Simulation summary

Fe2RhGa in F-43m by r2SCAN => Ranganathan–Ostoja-Starzewski anisotropy index 13
hcp terbium in #194 by r²SCAN+D4 (remark: 4f moments left out) => Tb spin magnetic moment ms 0.22 μB; vs experimental value: ordered moment 9.5 μB (hcp, for Tb, neutron diffraction)
tetragonal Bi3O2S3 in #139, electrons in the conduction band by r²SCAN + SOC (remark: The undoped crystal's own electrons and holes change the coefficient by 10 μV/K or more up to 10¹⁹ per cm³ at 300 K, up to 10¹⁹ at 600 K and up to 10²⁰ at 900 K, and the second set's often at heavier doping and lower temperature too. Those values hang on the gap, and on giving electrons and holes the same relaxation time. r2SCAN usually makes a gap too narrow. HSE06 gives these bands a gap of 0.36 eV) => peak thermoelectric power factor per relaxation time at 900 K for a thermopower magnitude of 100 μV/K or more 19 ×10¹⁰ W/(m K² s)
orthorhombic CrRuRh2 in #25 by r2SCAN => Néel temperature 880 K
triclinic Nb2MoO8 in #1, F dopant on an O site, 1a site, fractional coordinates 1.0, 0.55, 0.0, growth limit where the defect forms most readily by r²SCAN with HSE06 band edges (remark: further charges may be stable) => formation energy (EF = Eg/2) -0.93 eV
orthorhombic TaNiP2 in #62 by r²SCAN + SOC (remark: The undoped crystal's own electrons and holes change the coefficient by 10 μV/K or more up to 10²¹ per cm³ at 300 K, up to 10²¹ at 600 K and up to 10²¹ at 900 K, and the second set's often at heavier doping and lower temperature too. Those values hang on the overlap, and on giving electrons and holes the same relaxation time. r2SCAN can close a real gap) => undoped Seebeck coefficient at 300 K 9 μV/K, undoped Seebeck coefficient at 600 K 8 μV/K, undoped Seebeck coefficient at 900 K 5 μV/K
tetragonal WNiIr2 in #139 by r2SCAN => EFG Vzz (Ir) 3.51 ×10²¹ V/m², iridium electric field gradient (EFG) asymmetry parameter 0.00, Ir NQCC (absolute value) 69.2 MHz, highest Ir NQR frequency 34.6 MHz
Li3SbO4 in P2/c, W on Sb's site, in the growth that favours it most by r²SCAN with HSE06 band edges => formation energy (EF = Eg/2) -0.08 eV
1T-TaS2/1L-BiOBr contact by r²SCAN+rVV10 => change in E_vac after adding the 2D layer -0.061 eV
tetragonal ZrCuSiAs in #129, electrons in the conduction band by r²SCAN + SOC (remark: The undoped crystal's own electrons and holes change the coefficient by 10 μV/K or more up to 10²¹ per cm³ at 300 K, up to 10²¹ at 600 K and up to 10²¹ at 900 K, and the second set's often at heavier doping and lower temperature too. Those values hang on the overlap, and on giving electrons and holes the same relaxation time. r2SCAN can close a real gap. HSE06 gives these bands no gap) => peak relaxation-time-normalized power factor at 600 K 3.9 ×10¹⁰ W/(m K² s)
triclinic Ag3SbF12 in #2 by r²SCAN shifted to the HSE06 gap => direct contribution to the absorption coefficient at 589 nm 35 per μm
Ba3NiOs2O9 in P-3m1 by r²SCAN+U => EFG Vzz (Ni) 0.00 ×10²¹ V/m², EFG Vzz (Os) -0.96 ×10²¹ V/m², osmium electric field gradient (EFG) asymmetry parameter 0.00, Os NQCC (absolute value) 20.0 MHz, highest Os NQR frequency 9.98 MHz